AuSrAs (space group P-6m2, hexagonal), under biaxial strain of +2.4% in the (0001) plane, other dimensions fixed | PET-OMAD-S (machine-learned potential) | strain energy per atom: 16.36 meV atom⁻¹ | average in-plane stress (tensile positive): 4.221 GPa
ordered Sn0.75Ge0.25O2 (space group Immm, orthorhombic), biaxially strained by -0.8% in the (001) plane | MACE-MPA-0 (machine-learned potential) | strain energy per atom: 2.420 meV atom⁻¹ | average in-plane stress (tensile positive): -4.171 GPa
AgAlF6 (space group R-3, rhombohedral), uniaxial [0001] strain of -3%, laterally clamped | AM05 | strain energy per atom: 2.922 meV atom⁻¹ | uniaxial stress σ (positive in tension): -2.708 GPa
Zn2Rh4TiGe (space group P4/mmm, tetragonal), biaxially strained by -2% in the (001) plane | PBEsol (remark: doubtful) | strain energy per atom: 6.158 meV atom⁻¹